Computed values

Within r2SCAN meta-GGA, the (111) surface of Ti4PdZnGa10 in Immm is found to have a H$_{2}$ adsorption energy ΔE$_{ads}$ in the molecular state from r2SCAN of -0.46 eV.
the (101) BaO$_{5}$SiSr$_{2}$ surface in I4/mcm was studied in r2SCAN meta-GGA, where its H$_{2}$ adsorption energy ΔE$_{ads}$ in the molecular state from r2SCAN equals -0.17 eV.
Within r2SCAN meta-GGA, a (10$\bar{1}$) slab of V$_{2}$S$_{3}$ (vanadium(III) sulfide) in P2$_{1}$/m is found to have a H$_{2}$ adsorption energy ΔE$_{ads}$ in the molecular state from r2SCAN of -0.10 eV.
the (112) intermetallic Ti$_{2}$CuGa$_{5}$ surface in P4/mmm was studied in r2SCAN meta-GGA, where its H$_{2}$ adsorption energy ΔE$_{ads}$ in the molecular state from r2SCAN equals -0.48 eV.
Within r2SCAN meta-GGA, the (131) surface of NbGaGe in Cmcm is found to have a H$_{2}$ adsorption energy ΔE$_{ads}$ in the molecular state from r2SCAN of -0.61 eV.
The (10-11) surface of RbCrO2 in R-3m was studied in r2SCAN meta-GGA, where its H$_{2}$ adsorption energy ΔE$_{ads}$ in the molecular state from r2SCAN equals -0.14 eV.
A (1$\bar{1}$0) slab of scandium hafnium tantalum germanide ScHf$_{6}$TaGe$_{16}$ in P1 was studied in r2SCAN meta-GGA, where its H$_{2}$ adsorption energy ΔE$_{ads}$ in the molecular state from r2SCAN equals -0.54 eV.
The (110) surface of Zn2FeRu(P2O7)2 in P-1 was studied in r2SCAN meta-GGA, where its H$_{2}$ adsorption energy ΔE$_{ads}$ in the molecular state from r2SCAN equals -0.84 eV.